Simulation summary

DD-PBE0 on HSE06 geometries predicts that the (F_O–Si_Hf) defect complex in HfSiO4 (hafnium silicate) (I41/amd) (spin-1/2 center with charge 0 and roughly C1 symmetry) has a total spin population on the F atoms of 0.04 electrons, a total spin population on the Hf atoms of 0.00 electrons, a total spin population on the O atoms of 0.31 electrons and a total spin population on the Si atoms of 0.64 electrons.

PBEsol on HSE06 geometries gives the (F_O–Hf_Y) defect complex in cubic yttrium oxide (defect charge -2, spin quantum number 1, Y lattice site coordinated to 6 O, ⟨d⟩ = 2.28 Å, point symmetry approx. C1) a total spin population on the F atoms of 0.02 electrons, a total spin population on the Hf atoms of 0.15 electrons, a total spin population on the O atoms of 0.72 electrons and a total spin population on the Y atoms of 1.11 electrons.

DD-PBE0 on HSE06 geometries gives the (F_N–Mn_Ga) defect complex in alpha-gallium nitride (spin-5/2 center with charge +1, near-Cs symmetry) a total spin population on the F atoms of 0.06 electrons, a total spin population on the Ga atoms of 0.10 electrons, a total spin population on the Mn atoms of 4.55 electrons and a total spin population on the N atoms of 0.28 electrons.

HSE06 gives F on O's site next to Sc on Hf's site in HfO2 (Pca21) (charge -1, spin 1/2, on the O site with 3 Hf at a mean 2.10 Å, about C1 symmetry) (remark: this charge is never the stable one; the electron may be partly the host's own) a total spin population on the F atoms of 0.08 electrons, a total spin population on the Hf atoms of 0.61 electrons, a total spin population on the O atoms of 0.31 electrons and a total spin population on the Sc atoms of 0.01 electrons.

r2SCAN on HSE06 geometries predicts that F on O's site next to Hf on Zr's site in monoclinic ZrO2 (P21/c) (charge 0, spin 1/2, on the O site with 3 Zr at a mean 2.09 Å, about C1 symmetry) has a total spin population on the F atoms of 0.04 electrons, a total spin population on the Hf atoms of 0.00 electrons, a total spin population on the O atoms of 0.26 electrons and a total spin population on the Zr atoms of 0.70 electrons.

HSE06 predicts that the (F_O–Sc_Hf) defect complex in HfZrO4 (HZO) (Pc) (ferroelectric orthorhombic phase with alternating (001) planes of Hf and Zr, q = -1, S = 1/2, at the O site neighboring 2 Hf and 1 Zr at 2.11 Å on average, near-C1 symmetry) has a total spin population on the F atoms of 0.01 electrons, a total spin population on the Hf atoms of 0.12 electrons, a total spin population on the O atoms of 0.29 electrons, a total spin population on the Sc atoms of 0.00 electrons and a total spin population on the Zr atoms of 0.57 electrons.